{"formula": "Bi3TeSe3", "sg": "P2_1/m, no. 11", "xc": "HSE06 hybrid DFT", "calculated energy gap [eV]": 0.00}
{"formula": "La3RuAg", "sg": "Pnma, no. 62", "xc": "r2SCAN meta-GGA", "calculated energy gap [eV]": 0.00}
{"formula": "Rb2CdPu3O12", "sg": "P1, no. 1", "xc": "HSE06 hybrid DFT", "calculated energy gap [eV]": 2.40}
{"formula": "LaHfNbIr2", "sg": "I-4m2, no. 119", "xc": "r2SCAN meta-GGA", "calculated energy gap [eV]": 0.00}